AuK2CsO (No. 123) / r2SCAN+rVV10 / mean atomic volume: 31.1 Å³/atom